Crystal & Case & Functional & Remark & Binding energy of occupied level 25 (counted from the highest, with levels of like energy grouped) [eV] & Binding energy of occupied level 26 (counted from the highest, with levels of like energy grouped) [eV] & Binding energy of occupied level 27 (counted from the highest, with levels of like energy grouped) [eV] & Binding energy of occupied level 28 (counted from the highest, with levels of like energy grouped) [eV] & Binding energy of occupied level 29 (counted from the highest, with levels of like energy grouped) [eV] \\
\hline
gaseous CoCl2(C2H4) & name: dichloro(ethylene)cobalt & G0W0@ωB97X-D3(BJ)//ωB97X-D3(BJ) & not checked against measurements & 21.2 & 21.2 & 24.0 & 24.2 & 26.3 \\